theta-Al2O3 (C2/m, #12), Cr(Al) center (6-fold site), on 1 of 12 sublattice sites | r2SCAN | theoretical widest gap near the Fermi level 3.551 eV | theoretical gap between filled and empty levels 3.551 eV; vs observed: undoped Al2O3 (θ, C2/m): band gap 7.4 eV